1. clean a-HfO2 surface, reaction Hf(NMe2)4 → Hf(NMe2)3* + NMe2* (Hf(NMe2)4 = tetrakis(dimethylamido)hafnium) at a full inhibitor layer of butanethiol (bound by BuSH → C4H9S* + H*; 0.8 per nm²), surface cell area 1.19 nm²: ωB97M-V//r²SCAN+rVV10 (remark: not checked against measurements; one patch of a glass that a learned potential made) ΔEr for forming the adsorbed products from the non-interacting reactants -2.62 eV
2. dried amorphous SiO2 with 1.4 × 10¹⁴ free OH/cm² and strained, exposed surface Si, reaction Ru(EtCp)2 → RuC14H17* + H* (Ru(EtCp)2 = bis(ethylcyclopentadienyl)ruthenium) at a full inhibitor layer of aniline (bound by aniline → C6H6N* + H*; 1.4 per nm²), 1.45 nm² supercell, gas pressure 10 Pa: transition-state theory on optB88-vdW//r²SCAN+rVV10 (remark: not checked against measurements; one patch of a glass that a learned potential made; the product can fall back, so it assumes a further step that takes 1 s; the slab has a lower form; with estimated vibrations) lg(r_net / s⁻¹) per site, competing pathways excluded, T = 150 °C -18.9, lg(r_net / s⁻¹) per site, competing pathways excluded, T = 250 °C -18.4, lg(r_net / s⁻¹) per site, competing pathways excluded, T = 350 °C -18.0
3. hydroxylated monoclinic ZrO2(-111), with 4.5 bridging OH per nm², carrying the product of O-H* + Ru(EtCp)(NC4H4) → O-Ru(EtCp)* + pyrrole, H2 adsorbed, 1.33 nm² supercell, gas pressure 10 Pa: transition-state theory on optB88-vdW//r²SCAN+rVV10 (remark: not checked against measurements; the precursor's own reaction is doubtful) log10 θ_mol,eq (fractional, non-reactive) at 250 °C -8.1
4. bare Cu(100), HfCl4 adsorbed on a full inhibitor layer of butanethiol (bound by BuSH → C4H9S* + ½ H2; 5.9 per nm²), 1.01 nm² cell, gas at 10 Pa: transition-state theory on optB88-vdW//r²SCAN+rVV10 (remark: not checked against measurements; with estimated vibrations) log10 θ_mol,eq (fractional, non-reactive) at 250 °C -9.1
5. Mo(110), with half a layer of O in threefold hollows (2×1), tetrakis(dimethylamido)hafnium adsorbed on a full inhibitor layer of (dimethylamino)trimethylsilane (bound by SiMe3(NMe2) → SiC3H9* + C2H6N*; 1.1 per nm²), less one molecule per cell,, 1.82 nm² cell: transition-state theory on optB88-vdW//r²SCAN+rVV10 (remark: not checked against measurements; with estimated vibrations) Arrhenius Ea for molecular desorption at 250 °C 2.82 eV, log10 of the molecular desorption rate constant in s⁻¹ at 150 °C -9.2, log10 of the molecular desorption rate constant in s⁻¹ at 250 °C -2.7, log10 of the molecular desorption rate constant in s⁻¹ at 350 °C 1.6
6. TiN(100) (clean surface), inhibitor layer of (dimethylamino)dimethyl(3,3,3-trifluoropropyl)silane (bound by SiMe2(C2H4CF3)(NMe2) → SiC7H15NF3* + ½ H2), 1.78 nm² periodic slab, molecular surface concentration 0.6 nm⁻²: r²SCAN+rVV10 (remark: this layer may not form) workfunction 2.73 eV
7. H-terminated Si(110) (one H per top-layer Si atom), reaction Si-H* + GeCl4 → Si-GeCl3* + HCl, surface cell area 1.25 nm²: optB88-vdW//r²SCAN+rVV10 (remark: r2SCAN+rVV10 missed its lab check on barriers) Ea from the adsorbed state 2.20 eV, apparent activation energy relative to the separated reactants 1.76 eV
8. W(110) with a (2×1) array of threefold-coordinated O adatoms at a coverage of 0.5 ML, reaction HfCl4 → HfCl3* + Cl* at a full inhibitor layer of (dimethylamino)trimethylsilane (bound by SiMe3(NMe2) → SiC3H9* + C2H6N*; 1.2 per nm²), less one molecule per cell,, 1.70 nm² supercell, gas pressure 10 Pa: transition-state theory on r²SCAN+rVV10 (remark: not checked against measurements; with estimated vibrations) Arrhenius activation energy Ea with the adsorbed state as initial state, T = 250 °C 0.15 eV, log10 of the attempt frequency for reaction from the adsorbed state in s⁻¹ at 250 °C 13.1, log10(k/s⁻¹) from the adsorbed state at 250 °C 11.7, log10 of the back-reaction rate constant in s⁻¹ at 250 °C 11.6, base-10 logarithm of the per-site forward rate in s⁻¹ at 250 °C, assuming no reverse reaction 4.1